Calculated properties

## bare Ru(0001), reaction Ru(cymene)(chd) → C16H21Ru* + H* (by C-H scission; Ru(cymene)(chd) = (1,3-cyclohexadiene)(p-cymene)ruthenium), 1.01 nm² cell, gas at 10 Pa
transition-state theory on rev-vdW-DF2//r2SCAN+rVV10 results
remark: this method missed its lab check on sticking probabilities; a higher saddle may lie on the way; crowded by its periodic images; the adsorbed molecule has a nearly broken bond; with estimated vibrations
activation energy for reaction out of the adsorbed state from the Arrhenius equation at 250 °C: 0.77 eV
log10 k_fwd (k_fwd in s⁻¹, adsorbed reactant) at 250 °C: 5.3

## a-Si3N4 with 4.3 NH2/nm² and 4.3 NH/nm², reaction NH2* + PhCOOH → C7H5O2* + NH3 (PhCOOH = benzoic acid), in-plane cell area 1.16 nm², pressure of the gas 10 Pa
transition-state theory on rev-vdW-DF2//r2SCAN+rVV10 results
remark: this method missed its lab check on sticking probabilities; its edge-sharing tetrahedra may be unusually reactive; one patch of a glass that a learned potential made; the slab has a lower form
activation energy for reaction out of the adsorbed state from the Arrhenius equation at 250 °C: 0.94 eV
log10 k_fwd (k_fwd in s⁻¹, adsorbed reactant) at 250 °C: 3.8
log10 kr (reverse reaction, kr in s⁻¹) at 250 °C: 4.2
log10 of the reactive uptake coefficient at 250 °C: -4.5

## clean Cu(111) surface, reaction [C4H9S]* + HfCpCl3 → Cl* + [C4H9S]Hf(C5H5)Cl2 (HfCpCl3 = trichloro(cyclopentadienyl)hafnium) at a full inhibitor layer of butanethiol (bound by BuSH → C4H9S* + ½ H2; 6.1 per nm²), in-plane cell area 1.48 nm², pressure of the gas 10 Pa
transition-state theory on r2SCAN+rVV10 results
remark: not checked against measurements; a surface atom is drawn up, over an unknown barrier; an inhibitor lifts off the surface, over an unknown barrier; from a constrained structure, not a true saddle; with estimated vibrations
activation energy for reaction out of the adsorbed state from the Arrhenius equation at 250 °C: 3.41 eV
log10 A (s⁻¹), reaction from the adsorbed state, 250 °C: 12.7
log10 k_fwd (k_fwd in s⁻¹, adsorbed reactant) at 250 °C: -20.1
log10 of the reactive uptake coefficient at 250 °C: -35.5

## clean TiN(100), reaction [C2H3O2]* + WCl5 → Cl* + [C2H3O2]WCl4* at a full inhibitor layer of acetic acid (bound by AcOH → C2H3O2* + ½ H2; 5.6 per nm²), in-plane cell area 1.78 nm², pressure of the gas 10 Pa
transition-state theory on rev-vdW-DF2//r2SCAN+rVV10 results
remark: not checked against measurements; an unconfirmed saddle; each molecule is taken to wait as the bound ion; the adsorbed precursor is ionized, so this holds only at about one per cell; with estimated vibrations
activation energy for reaction out of the adsorbed state from the Arrhenius equation at 400 °C: 0.96 eV
log10 k_fwd (k_fwd in s⁻¹, adsorbed reactant) at 400 °C: 3.5
log10 of the forward rate per site in s⁻¹ at 400 °C, ignoring the reverse reaction: -2.4

## clean W(110) surface, reaction [C5H4N]* + Mo(NtBu)2(NMe2)2 → NMe2* + [C5H4N]Mo(NtBu)2(NMe2)* (Mo(NtBu)2(NMe2)2 = bis(tert-butylimido)bis(dimethylamido)molybdenum) at a full inhibitor layer of pyridine (bound by pyridine → C5H4N* + ½ H2; 4.7 per nm²), less one molecule per cell,, in-plane cell area 1.48 nm², pressure of the gas 10 Pa
transition-state theory on optB88-vdW//r2SCAN+rVV10 results
remark: not checked against measurements; with estimated vibrations
activation energy for reaction out of the adsorbed state from the Arrhenius equation at 250 °C: 3.16 eV
log10 k_fwd (k_fwd in s⁻¹, adsorbed reactant) at 250 °C: -21.1
log10 kr (reverse reaction, kr in s⁻¹) at 250 °C: 3.4
log10 of the forward rate per site in s⁻¹ at 250 °C, ignoring the reverse reaction: -25.9

## clean Mo(110) surface, reaction [O]* + Mo(CO)6 → [O]Mo(CO)5* + CO at a full inhibitor layer of butanoic acid (bound by nPrCOOH → C4H7O* + O* + ½ H2; 3.9 per nm²), in-plane cell area 1.54 nm², pressure of the gas 10 Pa
transition-state theory on optB88-vdW//r2SCAN+rVV10 results
remark: not checked against measurements; an unconfirmed saddle; with estimated vibrations
activation energy for reaction out of the adsorbed state from the Arrhenius equation at 250 °C: 1.79 eV
log10 k_fwd (k_fwd in s⁻¹, adsorbed reactant) at 250 °C: -8.3
log10 kr (reverse reaction, kr in s⁻¹) at 250 °C: 6.5
log10 of the reactive uptake coefficient at 250 °C: -19.8

## clean Pt(111) surface, reaction Hf(NMe2)4 → C8H23HfN4* + H* (by C-H scission; Hf(NMe2)4 = tetrakis(dimethylamido)hafnium) at a full inhibitor layer of 3-hexyne (bound by hexyne → C6H9* + ½ H2; 3.0 per nm²), in-plane cell area 1.67 nm², pressure of the gas 10 Pa
transition-state theory on optB88-vdW//r2SCAN+rVV10 results
remark: not checked against measurements; with estimated vibrations
activation energy for reaction out of the adsorbed state from the Arrhenius equation at 250 °C: 1.35 eV
log10 k_fwd (k_fwd in s⁻¹, adsorbed reactant) at 250 °C: -3.7
log10 of the reactive uptake coefficient at 250 °C: -14.7

## a-SiO2 (4.1 OH/nm²), reaction [C5H13O2Si]* + Mo(CO)6 → [C5H13O2Si]Mo(CO)5* + CO at a full inhibitor layer of trimethoxy(propyl)silane (bound by Si(nPr)(OMe)3 + H* → SiC5H13O2* + CH4O; 2.8 per nm²), in-plane cell area 1.45 nm², pressure of the gas 10 Pa
transition-state theory on ωB97M-V//r2SCAN+rVV10 results
remark: not checked against measurements; one patch of a glass that a learned potential made; the slab has a lower form; with estimated vibrations
activation energy for reaction out of the adsorbed state from the Arrhenius equation at 250 °C: 1.42 eV
log10 k_fwd (k_fwd in s⁻¹, adsorbed reactant) at 250 °C: -1.5
log10 kr (reverse reaction, kr in s⁻¹) at 250 °C: 9.2
log10 of the reactive uptake coefficient at 250 °C: -14.4

## a-HfO2 (6.7 OH/nm²), reaction O-H* + MoCl5 → O-MoCl4* + HCl at a full inhibitor layer of butylphosphonic acid (bound by BuPO3H2 + OH* → PC4H10O3* + H2O; 3.3 per nm²), in-plane cell area 1.19 nm², pressure of the gas 10 Pa
transition-state theory on rev-vdW-DF2//r2SCAN+rVV10 results
remark: not checked against measurements; a higher saddle may lie on the way; an unconfirmed saddle; one patch of a glass that a learned potential made; with estimated vibrations
activation energy for reaction out of the adsorbed state from the Arrhenius equation at 400 °C: 0.94 eV
log10 k_fwd (k_fwd in s⁻¹, adsorbed reactant) at 400 °C: 4.8
log10 kr (reverse reaction, kr in s⁻¹) at 400 °C: 9.3
log10 of the reactive uptake coefficient at 400 °C: -8.9

## hydroxylated monoclinic ZrO2(-111) with 4.5 bridging OH nm⁻², reaction O-H* + MoCl5 → O-MoCl4* + HCl at a full inhibitor layer of (dimethylamino)trimethylsilane (bound by SiMe3(NMe2) + H* → SiC3H9* + C2H7N; 3.0 per nm²), less one molecule per cell,, in-plane cell area 1.33 nm², pressure of the gas 10 Pa
transition-state theory on r2SCAN+rVV10 results
remark: not checked against measurements; from a constrained structure, not a true saddle; with estimated vibrations
activation energy for reaction out of the adsorbed state from the Arrhenius equation at 400 °C: 0.44 eV
log10 A (s⁻¹), reaction from the adsorbed state, 400 °C: 13.6
log10 k_fwd (k_fwd in s⁻¹, adsorbed reactant) at 400 °C: 10.3
log10 kr (reverse reaction, kr in s⁻¹) at 400 °C: 9.9
log10 of the reactive uptake coefficient at 400 °C: 0.0

## clean Co(0001) surface, reaction MoCl5 → MoCl4* + Cl* at a full inhibitor layer of acetylacetone (enol) (bound by Hacac → C5H7O2* + ½ H2; 2.7 per nm²), less one molecule per cell,, in-plane cell area 1.47 nm², pressure of the gas 10 Pa
transition-state theory on rev-vdW-DF2//r2SCAN+rVV10 results
remark: not checked against measurements; with estimated vibrations
activation energy for reaction out of the adsorbed state from the Arrhenius equation at 400 °C: 1.00 eV
log10 k_fwd (k_fwd in s⁻¹, adsorbed reactant) at 400 °C: 5.7
log10 kr (reverse reaction, kr in s⁻¹) at 400 °C: 10.4
log10 of the forward rate per site in s⁻¹ at 400 °C, ignoring the reverse reaction: 4.1

## Si(100)-(2×1) with two H per dimer, one on each dimer atom, reaction Si-H* + Hf(MeCp)2Me2 → Si-Hf(MeCp)2Me* + CH4 (Hf(MeCp)2Me2 = dimethylbis(methylcyclopentadienyl)hafnium), in-plane cell area 1.18 nm², pressure of the gas 10 Pa
transition-state theory on ωB97M-V//r2SCAN+rVV10 results
remark: r2SCAN+rVV10 missed its lab check on sticking probabilities; crowded by its periodic images
activation energy for reaction out of the adsorbed state from the Arrhenius equation at 250 °C: 1.26 eV
log10 k_fwd (k_fwd in s⁻¹, adsorbed reactant) at 250 °C: -0.4

## amorphous Al2O3 with 7.2 OH per nm², reaction [C4H9O3P]H* + Mo(NtBu)2(NMe2)2 → [C4H9O3P]Mo(NtBu)2(NMe2)* + HNMe2 (Mo(NtBu)2(NMe2)2 = bis(tert-butylimido)bis(dimethylamido)molybdenum) at a full inhibitor layer of butylphosphonic acid (bound by BuPO3H2 + OH* → PC4H10O3* + H2O; 5.4 per nm²), 1.11 nm² cell, gas at 10 Pa
transition-state theory on optB88-vdW//r2SCAN+rVV10 results
remark: not checked against measurements; crowded by its periodic images; one patch of a glass that a learned potential made; the reference layer relaxed to a lower form; the slab has a lower form; with estimated vibrations
activation energy for reaction out of the adsorbed state from the Arrhenius equation at 250 °C: 1.08 eV
log10 k_fwd (k_fwd in s⁻¹, adsorbed reactant) at 250 °C: 2.1

## bare C54-TiSi2(001), reaction Hacac → acac* + H* (by O-H scission; Hacac = acetylacetone (enol)), 1.57 nm² cell, gas at 10 Pa
transition-state theory on optB88-vdW//r2SCAN+rVV10 results
remark: r2SCAN+rVV10 missed its lab check on sticking probabilities; its electronic state is in doubt; other bonds change too; the slab has a lower form
activation energy for reaction out of the adsorbed state from the Arrhenius equation at 250 °C: 0.75 eV
log10 k_fwd (k_fwd in s⁻¹, adsorbed reactant) at 250 °C: 4.8
log10 kr (reverse reaction, kr in s⁻¹) at 250 °C: -0.4
log10 of the reactive uptake coefficient at 250 °C: 0.0